compound, method, remark, result
4H polytype of SiC containing 10^18.8 Al dopant atoms/cm³ after growth at 2200 °C in a 10^−1 bar hydrogen ambient with anion share 0.9, VASP (PBEsol with hybrid band edges), "hydrogen from H2 or its compound with the anion, whichever gives it the lower chemical potential", base-10 logarithm of the hole concentration per cm³ 16.46; decimal logarithm of the compensation charge density in cm⁻³ 15.48; log10 concentration at the solubility limit (at./cm³) 20.34; chemical potential excess over saturation -1.25 eV
"ZnTe:P ([P] = 10^18 cm⁻³, growth temperature 900 °C, anion share 0)", our DFT code (r2SCAN), -, base-10 logarithm of the hole concentration per cm³ 17.90; decimal logarithm of the compensation charge density in cm⁻³ 13.03; chemical potential excess over saturation -1.08 eV
"SnSe grown in a hydrogen ambient (10^−2.5 bar, 400 °C, anion share 1) with Na at a doping level of 10^18.15 cm⁻³ and given a post-growth anneal at 275 °C", VASP (PBEsol), -, base-10 logarithm of the hole concentration per cm³ 19.84; chemical potential excess over saturation -0.469 eV